Q: What does LAK give for tetragonal BaLaCuO$_4$ (barium lanthanum copper oxide) (I4mm) (+1% biaxial strain parallel to (001))?
A: The theoretical bandgap energy is 0.00 eV.

Task: estimate the ωB97X result for monoclinic ZrTiS$_6$ (zirconium titanium sulfide) (Pm).
Answer: theoretical bandgap energy 6.10 eV

Q: What does PBEsol give for tetragonal Rb$_2$VF$_4$ (rubidium vanadium fluoride) (I4/mmm) (-0.5% biaxial strain parallel to (001))?
A: The theoretical bandgap energy is 0.94 eV.

Q: What does HSE06 give for trigonal CdHg$_2$Se$_3$ (cadmium mercury selenide) (P3m1)?
A: The theoretical bandgap energy is 0.27 eV.

Q: What does HSE06 give for Zn6Te5Se (Cm)?
A: The theoretical bandgap energy is 1.85 eV.

Task: estimate the HSE06 result for Ba2ZrGeO6 (P4/mmm).
Answer: theoretical bandgap energy 3.47 eV

Q: What does TASK give for Na2Rh (Fm-3m) (at 3 GPa)?
A: The theoretical bandgap energy is 0.00 eV.

Q: What does r2SCAN give for tetragonal Ti$_3$MoSi$_2$ (titanium molybdenum silicide) (P4/mmm)?
A: The theoretical bandgap energy is 0.00 eV.

Q: What does OFR2 give for rhombohedral Ba-Pt compound Ba$_2$Pt (R$\bar{3}$m)?
A: The theoretical bandgap energy is 0.00 eV.

Q: What does r2SCAN0 give for Mg6GeO8 (Fm-3m) (-3% biaxial strain in the (001) plane)?
A: The theoretical bandgap energy is 7.59 eV.

Q: What does LDA give for P4SeS (P-1)?
A: The theoretical bandgap energy is 0.17 eV.

Task: estimate the DD-RSH-CAM result for monoclinic NaLiZrSe$_3$ (sodium lithium zirconium selenide) (C2/m) (+0.8% biaxial strain parallel to (001)).
Answer: theoretical bandgap energy 2.30 eV

Task: estimate the r2SCAN result for monoclinic BiGaO$_3$ (bismuth gallium oxide) (Cm).
Answer: theoretical bandgap energy 2.61 eV

Task: estimate the HSE06 result for orthorhombic SrCd$_2$O$_3$ (strontium cadmium oxide) (Immm) (keeping the SrZn$_2$O$_3$ lattice).
Answer: theoretical bandgap energy 1.43 eV

Task: estimate the HSE06 result for orthorhombic Na$_2$GeBr$_4$ (Cmmm).
Answer: theoretical bandgap energy 3.61 eV

Task: estimate the SCAN result for orthorhombic Hf-Ir-Ga compound HfIr$_2$Ga (Fmmm).
Answer: theoretical bandgap energy 0.00 eV